First-principles data

monoclinic Y6C3Se2 in C2/m was studied in r2SCAN meta-GGA, where its atomic volume equals 21.4 Å³ per atom.
Within r2SCAN meta-GGA, monoclinic Bi2IrRhZr2 in Pm is found to have an atomic volume of 22.1 Å³ per atom.
orthorhombic ordered ZnGa2.5Al0.5 in Immm was studied in r2SCAN meta-GGA, where its atomic volume equals 16.6 Å³ per atom.
trigonal RuCdLiF6 in P-31c was studied in r2SCAN meta-GGA, where its atomic volume equals 12.4 Å³ per atom.
monoclinic Rb2CuC2O6 in C2/m was studied in r2SCAN meta-GGA, where its atomic volume equals 15.3 Å³ per atom.
rhombohedral CuRh4Ti3 in R-3m was studied in r2SCAN meta-GGA, where its atomic volume equals 14.2 Å³ per atom.
CuPdS2 in Pmna was studied in r2SCAN meta-GGA, where its atomic volume equals 18.4 Å³ per atom.
tetragonal ZnPd4Ba2Sb3 in P-4m2 was studied in r2SCAN meta-GGA, where its atomic volume equals 23.6 Å³ per atom.
Within r2SCAN meta-GGA, monoclinic Au3Ag2Pd4 in C2/m is found to have an atomic volume of 16.2 Å³ per atom.
Within r2SCAN meta-GGA, tetragonal Fe2DySi2 in I4/mmm is found to have an atomic volume of 15.5 Å³ per atom.
Within r2SCAN meta-GGA, σ-AlTa2 in P42/mnm is found to have an atomic volume of 17.0 Å³ per atom.
Within r2SCAN meta-GGA, trigonal Sn2Sr6N in P-3m1 is found to have an atomic volume of 32.3 Å³ per atom.